Crystal	Symmetry	Theory	Result
rhombohedral Zr4PbC3	No. 166	Eliashberg theory (on r2SCAN's linear response, with PBEsol's spin-orbit correction)	λep⟨(ħω)²⟩ in r²SCAN, including any correction for spin–orbit coupling 722 meV²; ω_log (r2SCAN, with any SOC correction) 25.3 meV
Ba3BiO	Pm-3m	Eliashberg theory (on r2SCAN's linear response, with PBEsol's spin-orbit correction)	λep⟨(ħω)²⟩ in r²SCAN, including any correction for spin–orbit coupling 69 meV²; ω_log (r2SCAN, with any SOC correction) 9.6 meV
orthorhombic NaBaSi	No. 63	r²SCAN	λep⟨(ħω)²⟩ in r²SCAN, including any correction for spin–orbit coupling 76 meV²; ω_log (r2SCAN, with any SOC correction) 13.8 meV
Zr2TaC2	C2/c	Eliashberg theory (on r2SCAN's linear response, with PBEsol's spin-orbit correction)	λep⟨(ħω)²⟩ in r²SCAN, including any correction for spin–orbit coupling 656 meV²; ω_log (r2SCAN, with any SOC correction) 30.0 meV
ZrIrAl5	P4/mmm	Eliashberg theory (on r2SCAN's linear response, with PBEsol's spin-orbit correction)	λep⟨(ħω)²⟩ in r²SCAN, including any correction for spin–orbit coupling 246 meV²; ω_log (r2SCAN, with any SOC correction) 21.1 meV
OsAl	Pm-3m	Eliashberg theory (on r2SCAN's linear response, with PBEsol's spin-orbit correction)	λep⟨(ħω)²⟩ in r²SCAN, including any correction for spin–orbit coupling 181 meV²; ω_log (r2SCAN, with any SOC correction) 15.3 meV
tetragonal Nb2MoB2	No. 127	r²SCAN	λep⟨(ħω)²⟩ in r²SCAN, including any correction for spin–orbit coupling 343 meV²; ω_log (r2SCAN, with any SOC correction) 31.3 meV
orthorhombic Sc3Ni4Ge4	No. 71	r²SCAN	λep⟨(ħω)²⟩ in r²SCAN, including any correction for spin–orbit coupling 131 meV²; ω_log (r2SCAN, with any SOC correction) 18.7 meV; depairing current density Jd of the defect-free crystal 0.00 MA/cm²
Ta2GaC MAX phase	No. 194	Eliashberg theory (on r2SCAN's linear response, with PBEsol's spin-orbit correction)	λep⟨(ħω)²⟩ in r²SCAN, including any correction for spin–orbit coupling 510 meV²; electron-phonon-coupling-weighted log-average phonon energy 18.6 meV
orthorhombic NiPdSi2	No. 26	r²SCAN	λep⟨(ħω)²⟩ in r²SCAN, including any correction for spin–orbit coupling 195 meV²; ω_log (r2SCAN, with any SOC correction) 19.6 meV
orthorhombic Ba4Au3Ga	No. 25	Eliashberg theory (on r2SCAN's linear response, with PBEsol's spin-orbit correction)	λep⟨(ħω)²⟩ in r²SCAN, including any correction for spin–orbit coupling 27 meV²; electron-phonon-coupling-weighted log-average phonon energy 6.5 meV
tetragonal LiZr3In4	No. 123	r²SCAN	λep⟨(ħω)²⟩ in r²SCAN, including any correction for spin–orbit coupling 99 meV²; ω_log (r2SCAN, with any SOC correction) 14.3 meV